crystal & space group & functional & density of states within about 0.4 eV of the Fermi energy [states/eV per atom] \\
\hline
AlSc$_2$Zn$_3$ & P6$_3$/mmc, no. 194 & MS-B86bl & 0.726 \\